crystal	symmetry	theory	net magnetic moment [μB per atom]
Cr5 Ge1 V6	Immm	DFT (r2SCAN)	0.05
Cu4 Fe1 Pt5	P4/mmm	DFT (r2SCAN)	0.00
Ni2 O7 Se2	Cm	r2SCAN+U+rVV10	0.00
Co1 Ir1 Li4 O6	C2	r2SCAN+U	0.00
Bi3 La10 Sn3	P-62m	DFT (r2SCAN)	0.40
Pu3Au4Al2	C2/m	DFT (r2SCAN)	0.00
Pd1 Te6 V1	P-1	r2SCAN+rVV10	0.00
Mn1 Mo2 N1 Sn1	P4/mmm	DFT (r2SCAN)	0.37
Al1 Am1 O3	I4/mcm	DFT (r2SCAN)	1.20
C3 S1 Sc6	P21/m	DFT (r2SCAN)	0.08
N1 Ni3 Pt1	Pm-3m	DFT (r2SCAN)	0.31
B3 Co10 Sb1	Fm-3m	DFT (r2SCAN)	0.76
Cu3 Mn1 Ni4	P2/c	DFT (r2SCAN)	0.73
Co2VSe4	C2/m	DFT (r2SCAN)	0.43
Br7 Pd2 Rb3	I4/mmm	r2SCAN+rVV10	0.00
Bi1 Cl6 Cs1 V1	P312	r2SCAN+U+rVV10	0.33
Co1 Fe1 P1	P-62m	DFT (r2SCAN)	0.74
beta-RbMnCl3·2H2O	-	r2SCAN+U	0.00
Co2 Ga2 Ir1 Mn2 Ni1	P-4m2	DFT (r2SCAN)	1.17
Cs3 Fe1 S3	Cmce	r2SCAN+rVV10	0.00
Li2 Nb1 O6 U1	P21/c	r2SCAN+U	0.00
Mo1 Ni4 Pt5	P4/mmm	DFT (r2SCAN)	0.00
Ca1 Np1 O8 Se2	P-1	DFT (r2SCAN)	0.00
H1 O2 Pu1	P21/m	r2SCAN+U	0.00
Ir2 Ni1 Pd1	R-3m	DFT (r2SCAN)	0.15
Cs1 F5 U1	Imma	r2SCAN+U	0.00
Br5 Mn1 Tl2	Cm	r2SCAN+U+rVV10	0.50
In2CrBr4	I4/mmm	r2SCAN+U+rVV10	0.57
Co3 La5 Y1	C2/m	DFT (r2SCAN)	0.00
Cu1 Mn1 Pt14	P4/mmm	DFT (r2SCAN)	0.00
SrCoSi2	R-3m	DFT (r2SCAN)	0.22
Cr1 Pt2 Si3	Pmc21	DFT (r2SCAN)	0.00